First-principles data

tetragonal germania, platinum dopant on a germanium site, charge +1, spin 1/2, about D2h symmetry, nucleus: O with 2 Ge at 1.88 to 1.93 Å and 1 Pt at 1.95 Å, 1.95 Å from the atom with the most spin, mean of 4 alike
functional: r2SCAN on HSE06 geometries
remark: in a test radical the isotropic part was over 25% off the all-electron value
isotropic ¹⁷O hyperfine constant A_iso: -7.81 MHz
uniaxial hyperfine constant b of the oxygen-17 nucleus (A∥ = a + 2b): -10.6 MHz